Simulation summary

r2SCAN+rVV10 gives the band of the torsion of OH bonded to Si (mixed with the C-C stretch of CH3 bonded to C; N-Si stretch of SiH2 bonded to N and O; the higher in wavenumber of 2 such; one mode per cell) at the reacting site after the step O-SiMe3* + SiH2(NEt2)2 → O-SiH2(NEt2)* + SiMe3(NEt2) (earlier: SiMe3(NMe2) binds at O-H and loses NMe2 as HNMe2) on (101)-oriented alpha-cristobalite SiO2 with 4.9 Q3 Si-OH surface sites per nm² (1.6 nm² cell) (remark: the product may have lower forms) a share of the assigned vibration in the band of 20 %.